DFT results

## aqueous [Hg(C2H7NO)(H2O)3]²⁺, roughly trigonal bipyramidal, singlet, ligand bound by 1 alcohol OH and 1 amine N, protonated at coordinated alcohol O; ligand, in any protonation state: ethanolamine
B3LYP-D4/C-PCM with no outer waters results
d(Hg–N_amine): 2.168 Å
bond length from Hg to the ligand's alcohol OH: 2.738 Å
distance from Hg to the nearest coordinated water oxygen: 2.309 Å
longest Hg–water bond distance: 2.450 Å

## [Hg(NH$_2$OH)(H$_2$O)$_5$]2+ (solvent: water), distorted octahedral, singlet, ligand bound by 1 amine N, protonated at O on N; ligand, in any protonation state: hydroxylamine
B3LYP-D4/C-PCM with no outer waters results
d(Hg–N_amine): 2.235 Å
distance from Hg to the nearest coordinated water oxygen: 2.299 Å
longest Hg–water bond distance: 2.680 Å

## [Hg(C$_2$H$_5$NO$_2$)(OH)]+ in water, distorted T-shaped, singlet, ligand bound by 1 amine N and 1 carboxyl O, protonated at carboxyl O; ligand, in any protonation state: glycinate
B3LYP-D4/C-PCM with no outer waters results
d(Hg–N_amine): 2.109 Å
Hg-O(carboxy) bond length: 2.794 Å
d(Hg–OH): 1.994 Å